Calculated properties

r2SCAN+D3(BJ)+SOC predicts that ullmannite-type IrBiS ([001] axis strained uniaxially by -1.2%) has a CBM effective mass of 0.38 m0.
PBEsol+D3(BJ) gives C28H24N2O4S4 in P-1 (at 1 GPa) a CBM effective mass of 1.96 m0.
r²SCAN predicts that Sc2Ga4AlInO12 in C2 ([100] axis strained uniaxially by -2%) has a CBM effective mass of 0.36 m0.
r²SCAN predicts that BaSr2CdTe4 in P2/m (remark: doubtful) has a CBM effective mass of 0.16 m0.
r²SCAN gives Cs2TiCl4IBr in I4mm (remark: doubtful) a CBM effective mass of 2.73 m0.
GGA-PBEsol gives MgY2SnO6 in P-6m2 a CBM effective mass of 0.56 m0.
HSE06+D3 predicts that arsenic(V) chloride (AsCl5) in C2/m (at 1 GPa) has a CBM effective mass of 0.53 m0.
r2SCAN+D3(BJ) predicts that C2H9N4O4P in Cc (at 1 GPa) (remark: doubtful) has a CBM effective mass of 4.07 m0.
HSE06+D3(BJ) gives C5H6IN3O2 in P212121 (at 1 GPa) a CBM effective mass of 7.01 m0.
HSE predicts that Cd2ZnSe2Te in P3m1 has a CBM effective mass of 0.11 m0.
mBEEF predicts that Mg2TaN3 in C2/c (uniaxially strained by +1.5% along [010], zero transverse strain) has a CBM effective mass of 0.65 m0.
r2SCAN+D3(BJ) gives C8H14O4 in P1 ((010) in-plane biaxial strain of +0.5%) (remark: doubtful) a CBM effective mass of 6.52 m0.
r²SCAN predicts that hexagonal strontium nickelate has a CBM effective mass of 1.37 m0.
r2SCAN+rVV10 predicts that Ba3SeO6 in R-3 has a CBM effective mass of 0.60 m0.
GGA-PBEsol predicts that AlGa2N3 in Cmc21 ([001] axis strained uniaxially by -4.5%) has a CBM effective mass of 0.24 m0.
DFT-LDA predicts that NaCa2BiO5 in Immm has a CBM effective mass of 0.50 m0.
MS1 predicts that carbon bisulfide (CS2) in Cmce (at 1 GPa) (remark: doubtful) has a CBM effective mass of 1.05 m0.
r²SCAN gives LiAgSc2Se4 in I-4 a CBM effective mass of 1.12 m0.
r2SCAN+D3(BJ) predicts that AuNCO in Cmcm (at 8 GPa) (remark: doubtful) has a CBM effective mass of 0.18 m0.
LMBJ predicts that Sr2AuAsO6 in C2/m has a CBM effective mass of 2.60 m0.
DFT-LDA gives C12H12N2Te2 in P-1 a CBM effective mass of 1.14 m0.
WC predicts that CaBeSbH in P3m1 has a CBM effective mass of 0.52 m0.
r²SCAN gives Cs6OSe2 in P-3m1 a CBM effective mass of 0.38 m0.
r²SCAN gives La2FeAlO6 in C2/m (+1% biaxial strain in the (001) plane) (remark: doubtful) a CBM effective mass of 2.42 m0.
r2SCAN+D3(BJ) predicts that sulfurous oxychloride (SOCl2) in P21/c (remark: doubtful) has a CBM effective mass of 3.23 m0.
HSE gives Ag2ZnSiSe2Te2 in C2 a CBM effective mass of 0.13 m0.
MS2 predicts that Hf2ZrTiO8 in C2/m (remark: doubtful) has a CBM effective mass of 1.09 m0.
r²SCAN gives In2CS in I-42d ([110] axis strained uniaxially by +3%) a CBM effective mass of 0.09 m0.
GFN1-xTB (tight binding) gives h-boron nitride in P63/mmc ([1-100] axis strained uniaxially by -3.6%) a CBM effective mass of 0.71 m0.
GFN1-xTB (tight binding) gives Cu4I3Cl in P-43m (-1% biaxial strain in the (001) plane) a CBM effective mass of 0.22 m0.
HSE gives Cd2Mg4S5Se in P3m1 a CBM effective mass of 0.26 m0.
r²SCAN gives CdZrN2 in I41/amd a CBM effective mass of 0.23 m0.